DFT results

Ni₂In₂Bi (P3m1)
functional: r²SCAN+SOC
electronic DOS in a window of about ±0.4 eV centered on the Fermi energy: 0.489 states/eV per atom

Ba₃PbO₄ (Amm2)
functional: HSE06+D3
conduction-band effective mass: 0.89 m0

Ni3V2O8 (Cmce), Nb substituting for V, 1 in 4
functional: DFT-PBEsol
net spin magnetic moment per cell: 12 μB
maximum site-projected spin moment: 1.501 μB

Ta5W3 (P4/mmm), (110) surface, 9.1 Å film
functional: DFT-PBEsol
surface energy γ: 2.96 J m⁻²

CrF₅ (Pbcm), oxygen at the fluorine position (site 3 of 4), site fraction 1/20
functional: rVV10
net spin magnetic moment per cell: 3 μB
maximum site-projected spin moment: 0.815 μB

MgMnBi2S4Br2 (C2/m), P substituting for S (4-fold site), 1 in 12
functional: BEEF-vdW
remark: not the ground state
calculated width of the largest electronic gap close to EF: 0.365 eV
calculated electronic gap between occupied and empty levels: 0.000 eV

Na₃CuHg₂Ge₂S₈ (C2)
functional: PET-MAD-S 1.6 (machine-learned potential)
mean atomic volume: 23.7 A^3/atom

CoPt₂Ni₄, (100) film, thickness ≈ 8 Å, indices referred to the ordered cell
functional: DFT-HSE06
magnetic moment per atom: 1.01 μB per atom

LaIrAuGa₂ (P4/nmm)
functional: MACE-MPA-0 (machine-learned potential)
minimum optical phonon frequency ω_min at the Γ point (imaginary modes negative): 35.91 cm⁻¹

BiSbSe₃ (Pmn2₁), sheet, 3-layer stack
functional: r²SCAN+D4
remark: doubtful
E_vac − E_CBM: 4.10 eV

Cd₂Zn₈Se₃S₅Te₂ (C2)
functional: DFT-PBEsol
harmonic mean of the directional hole effective masses: 0.484 m0
enthalpy of mixing ΔH_mix from the Imm2 end members CdZn₄Se₄Te and CdZn₄S₄Te: 6.547 meV/atom

LaAu₂(110) surface (Imma), film thickness 7.8 Å
functional: DFT-HSE06
electronic DOS in a window of about ±0.2 eV centered on the Fermi energy: 0.582 states/eV per atom

Sc₂Pd₉Te (P4/mmm), platinum at the palladium position (site 4 of 4), 5.56% Pt substitution
functional: WC
remark: doubtful
electronic DOS in a window of about ±0.4 eV centered on the Fermi energy: 0.613 states/eV per atom

AlB2-type YB₂, lutetium at the yttrium position, site fraction 1/8
functional: TM
electronic DOS in a window of about ±0.4 eV centered on the Fermi energy: 0.315 states/eV per atom

La2ZnGe (Fm-3m), Ca substituting for La, 1 in 16
functional: DFT-PBEsol
ΔE_sub: 0.17 eV

Sr₅Ga₂Bi (Fmmm), zinc at the gallium position, site fraction 1/8
functional: DFT-r2SCAN
remark: doubtful: it includes the strain energy of another functional's geometry
ΔE_sub: 0.65 eV